Simulation summary

r²SCAN predicts that InAg2BO4 (#82) has a computed band gap of 0.29 eV.

HSE06 gives ZrP2O7 (#58) a computed band gap of 6.11 eV.